DFT results

MgCoSiO4 olivine, 600 K / r²SCAN+U / κL along a: 2.4 W m-1 K-1 / b-axis lattice thermal conductivity: 4.1 W m-1 K-1 / lattice thermal conductivity along the c axis: 4.4 W m-1 K-1
CH3KN2O (#61) / r²SCAN+rVV10 / average frequency weighted by the K partial VDOS: 122 cm-1 / average frequency weighted by the C partial VDOS: 970 cm-1 / average frequency weighted by the O partial VDOS: 470 cm-1 / average frequency weighted by the N partial VDOS: 603 cm-1 / average frequency weighted by the H partial VDOS: 1736 cm-1
Ca2Cu2Ga (Immm) / r2SCAN / percent a-axis strain at 1% volumetric strain: 0.22 / relative change in lattice constant b (%) for a volume expansion of 1%: 0.32 / linear strain along c (%) per 1% increase in volume: 0.46
O3 Pd2 Rb1 (#166) / r2SCAN / phonon cut-off frequency ν_max: 595 cm-1 / maximum longitudinal phonon frequency at the Gamma point: 595 cm-1 / centroid of the phonon DOS: 315 cm-1 / Debye temperature from the mean phonon frequency: 604 K / largest gap in the phonon spectrum: 46 cm-1 / zero-point energy (ZPE): 58.6 meV per atom